interstitial O impurity at an asymmetric Σ27 grain boundary in fcc Rh, (1 4̄ 1)/(1̄1 4̄ 5), misorientation 35.4°, site ranked 46 of 146 by stability with a machine-learned interatomic potential (1 = most stable), 1.09 solute atoms/nm² / r²SCAN / minimum O–Rh separation: 1.98 Å / Bader-analysis charge state of the oxygen solute (negative = electrons gained): -0.88 e / O solute Voronoi volume: 10.8 Å^3